DFT results

Task: estimate the GGA-PBEsol result for the (010) surface plane of Ca<sub>3</sub>Cu<sub>4</sub>Si<sub>2</sub> [#12] (4.0 Å thick).
Answer: surface energy 1.10 J/m2

Q: What does HSE03 give for the (10-11) surface plane of TaPd<sub>3</sub> [#194] (13.2 Å thick) (remark: doubtful: it includes the strain energy of another functional's geometry)?
A: The surface energy is 2.06 J/m2.

Q: What does PET-MAD-S 1.6 (machine-learned potential) give for the (100) surface of Ga-III [I4/mmm] (11.2 Å film)?
A: The surface energy is 0.44 J/m2.
Experiment gives Ga (Cmce) a mean surface energy of 0.77 J/m² (293 K).

Q: What does HSE06 give for the (010) surface plane of IrSn<sub>4</sub> [#68] (5.7 Å thick) (remark: doubtful: it includes the strain energy of another functional's geometry)?
A: The surface energy is 0.62 J/m2.

Task: estimate the HSE06 result for the (001) surface of CsO4Br [I41/amd] (7.4 Å film).
Answer: surface energy 0.08 J/m2

Task: estimate the r²SCAN result for the (010) surface plane of Sc<sub>6</sub>SiS<sub>5</sub> [#12] (5.5 Å thick).
Answer: surface energy 1.12 J/m2

Q: What does r²SCAN give for the (101) surface plane of CoNi<sub>4</sub> [#87] (8.8 Å thick)?
A: The surface energy is 2.68 J/m2.

Q: What does PET-MAD-S 1.6 (machine-learned potential) give for the (010) surface plane of Ag<sub>4</sub>CuIn [#38] (7.4 Å thick)?
A: The surface energy is 0.90 J/m2.

Task: estimate the PET-OMAD-S+D3(BJ) (machine-learned potential) result for the (11-20) surface plane of KTaO<sub>3</sub> (potassium tantalate) [#148] (10.9 Å thick).
Answer: surface energy 0.88 J/m2

Q: What does GGA-PBEsol give for the (10-11) surface plane of Ta<sub>2</sub>W<sub>3</sub> [#166] (15.0 Å thick)?
A: The surface energy is 3.77 J/m2.

Task: estimate the GGA-PBEsol result for cubic Fr2NaAlCl6(110) surface [Fm-3m] (14.6 Å thick layer).
Answer: surface energy 0.22 J/m2

Q: What does r²SCAN give for the (110) surface of SnS2 [I-42d] (10.1 Å film)?
A: The surface energy is 0.60 J/m2.

Task: estimate the r²SCAN result for the (100) surface of Mg3Ru [I4/mmm] (8.2 Å film).
Answer: surface energy 1.09 J/m2

Task: estimate the r²SCAN result for the (110) surface plane of PtNi<sub>2</sub>CuAl<sub>4</sub> [#99] (6.2 Å thick).
Answer: surface energy 1.44 J/m2

Q: What does SevenNet-0 (machine-learned potential) give for the (100) surface plane of LaInO [#129] (4.0 Å thick)?
A: The surface energy is 0.63 J/m2.

Task: estimate the BEEF-vdW result for the (100) surface of FeCo2Pt [I-4m2] (3.6 Å film) (remark: doubtful: it includes the strain energy of another functional's geometry).
Answer: surface energy 2.21 J/m2

Q: What does MACE-MPA-0 (machine-learned potential) give for the (101) surface plane of Y<sub>5</sub>RuIr<sub>4</sub> [#123] (13.3 Å thick)?
A: The surface energy is 1.79 J/m2.

Q: What does HSE06 give for the (11-20) surface plane of GeSi<sub>3</sub>C [#166] (7.2 Å thick) (remark: doubtful: it includes the strain energy of another functional's geometry)?
A: The surface energy is 1.20 J/m2.

Q: What does MACE-MPA-0 (machine-learned potential) give for the (001) surface plane of Pt<sub>2</sub>Pd<sub>8</sub>Sn [#12] (5.9 Å thick)?
A: The surface energy is 1.76 J/m2.

Q: What does HSE06 give for the (100) surface plane of NaBTiO<sub>4</sub> [#82] (12.3 Å thick)?
A: The surface energy is 1.87 J/m2.

Task: estimate the HSE06 result for the (10-11) surface plane of MoPd<sub>4</sub> [#166] (7.1 Å thick) (remark: doubtful: it includes the strain energy of another functional's geometry).
Answer: surface energy 1.83 J/m2

Task: estimate the optB88-vdW result for the (100) surface of SrO2 [Immm] (6.3 Å film) (remark: doubtful: it includes the strain energy of another functional's geometry).
Answer: surface energy 1.02 J/m2

Task: estimate the GGA-PBEsol result for the (110) surface plane of Sc<sub>4</sub>HfRu [#123] (4.5 Å thick).
Answer: surface energy 1.39 J/m2

Q: What does LDA give for the (100) surface plane of HgS (mercury sulfide) [#31] (9.6 Å thick) (remark: doubtful: it includes the strain energy of another functional's geometry)?
A: The surface energy is 0.12 J/m2.